Computed values

Task: estimate the ωB97M-V/SMD//B3LYP-D4 with no outer waters result for the aqueous conversion of [Sb(C6H4O7)(H2O)2]⁻ (roughly square pyramidal, singlet, ligand bound by 1 alcohol O and 2 carboxyl O) to [Sb(C6H5O7)(OH)]⁻ (seesaw, singlet, ligand bound by 1 alcohol O and 2 carboxyl O, protonated at carboxyl O) (balanced by liquid water; ligand, in any protonation state: citrate) (remark: not checked against measurements).
Answer: change in standard Gibbs free energy at 25 °C -7.4 kJ mol⁻¹

Q: What does DFT-HSE06 give for the N_O–Sb_Sn pair in tetragonal rutile SnO2 (ground-state structure at each charge state q) (remark: the supercell may bias an open shell's anisotropy; not checked against measurements)?
A: The formation energy shift per percent of tensile biaxial (001) strain, q = +1, at E_F = E_V is 4 meV/% and the dE^f/dε under [100] uniaxial tension, charge state +1, E_F = E_V is 1 meV/%.

Q: What does DD-r2SCAN give for the Pb_Al defect in alpha-Al2O3 (R-3c, #167) (spin state with total moment 0 μB for defect charge +1 and 1 μB for defect charge 0)?
A: The donor level (0/+) above E_v is 5.23 eV and the donor ionization energy (0/+) is 4.92 eV.

Q: What does r2SCAN on HSE06 geometries give for the N_As–Sn_Ga pair in zinc-blende GaAs (F-43m, #216) (charge 0, spin 1/2, about C3v symmetry, nucleus: Ga with 1 N at 2.03 Å and 3 As at 2.47 to 2.52 Å, 2.03 Å from the atom with the most spin, mean of 3 alike) (remark: a mean over unlike nuclei or directions)?
A: The Voronoi spin population of the atom is 0.017 electrons.

Q: What does DFT-r2SCAN give for a free-standing 1.24 nm thick (010) film of TiSi2 (Fddd) (with a the shortest axis and c the longest, 18 atomic layers, both faces Si-terminated and cut 0.72 Å above the next Ti layer, with 4.9 O atoms/nm² adsorbed in an ordered layer on the top face, 300 K, current along [100], by projection on atomic spheres)?
A: The ballistic conductance projected onto the O adsorbate, normalized to the total is 1.5 %, the fraction of the ballistic conductance carried by layer 1 from the top (Si) is 1.5 %, the fraction of the ballistic conductance carried by layer 2 from the top (Ti) is 11.9 %, the fraction of the ballistic conductance carried by layer 3 from the top (Si) is 0.9 %, the fraction of the ballistic conductance carried by layer 4 from the top (Si) is 1.7 % and the fraction of the ballistic conductance carried by layer 5 from the top (Ti) is 13.1 %.

Q: What does PBEsol on rescaled r2SCAN geometries give for mode I cleavage on (10-11) in Zr (P63/mmc, #194) (interlayer spacing 2.06 Å at the cleavage plane) (remark: not checked against measurements; may be of another magnetic state)?
A: The relaxed work of separation W_sep in the 1×1 surface cell (both surfaces combined) is 3.49 J m-2, the unrelaxed work of separation (both surfaces combined) is 3.62 J m-2 and the σ_max of the rigid traction–separation curve (estimated at the r²SCAN peak position) is 15.3 GPa.

Task: estimate the RPBE result for VAl3 (I4/mmm, #139) (D022 structure, [110] tensile loading, all other stress components relaxed to zero).
Answer: true tensile stress σ at ε = 15% 20.9 GPa, true tensile stress σ at ε = 17.5% 21.5 GPa, true tensile stress σ at ε = 20% 21.3 GPa and true tensile stress σ at ε = 22.5% 19.9 GPa

Q: What does r2SCAN with HSE06 band edges give for interstitial O in MgZn7Se8 (F-43m) (an ordered alloy) (remark: a lower state may be missing; the host's gap may be too narrow)?
A: The transition level (2-/0) above E_v is 1.62 eV and the transition level (2-/0) below E_c is 0.88 eV.